Computed values

We ran Vashishta (force field) on SiO2 (silicon dioxide) (space group P6_322) (+3.38% shear strain between [11-20] and [1-100]) and found that its energy relative to the unstrained cell is -0.987 meV/atom and its shear stress is 0.630 GPa.

When GaAl3N3P (space group Amm2) (-0.5% uniaxial strain along [010]) is calculated with GGA-PBEsol, the energy relative to the unstrained cell is 0.219 meV/atom and the uniaxial stress, positive in tension is -1.046 GPa.

When wurtzite beryllia (space group P6_3mc) (+1% biaxial strain in the (10-10) plane) is calculated with MS-B86bl, the energy relative to the unstrained cell is 1.922 meV/atom and the mean in-plane stress, positive in tension is 4.705 GPa.

When GaB2P3 (space group P3m1) (-0.8% biaxial strain in the (0001) plane) is calculated with LDA, the energy relative to the unstrained cell is 1.623 meV/atom.

When AcAgOSe (space group P4/nmm) (+1.5% biaxial strain in the (110) plane, other dimensions held) is calculated with r²SCAN, the energy relative to the unstrained cell is 4.424 meV/atom and the mean in-plane stress, positive in tension is 2.136 GPa.

When K2NaH2F (space group Cm) (-1.2% biaxial strain in the (001) plane) is calculated with PET-MAD-S 1.6 (machine-learned potential), the energy relative to the unstrained cell is 0.854 meV/atom and the mean in-plane stress, positive in tension is -0.627 GPa.

We ran MS-PBEl on GaAl2N3 (space group P3m1) (+2% biaxial strain in the (0001) plane, other dimensions held) and found that its energy relative to the unstrained cell is 11.41 meV/atom and its mean in-plane stress, positive in tension is 8.707 GPa.

We ran r²SCAN on Li2Ga2S3Se (space group C2) (+6.75% shear strain between [001] and [010]) and found that its energy relative to the unstrained cell is 7.621 meV/atom and its shear stress is 1.746 GPa.

We ran MACE-MPA-0 (machine-learned potential) on Zr5Zn (space group P-62m) (+1.5% shear strain between [1-100] and [11-20]) and found that its energy relative to the unstrained cell is 0.366 meV/atom and its shear stress is 0.350 GPa.

We ran GGA-PBEsol on InGaAl3N5 (space group R3m) (+1.5% biaxial strain in the (0001) plane) and found that its energy relative to the unstrained cell is 6.260 meV/atom and its mean in-plane stress, positive in tension is 5.778 GPa.

When B2 barium monotelluride (-0.5% biaxial strain in the (001) plane) is calculated with GGA-PBEsol, the energy relative to the unstrained cell is 0.626 meV/atom and the mean in-plane stress, positive in tension is -0.482 GPa.

When MgAlIn2 (space group I-4m2) (+1.5% biaxial strain in the (001) plane) is calculated with LAK (remark: doubtful), the energy relative to the unstrained cell is 1.862 meV/atom.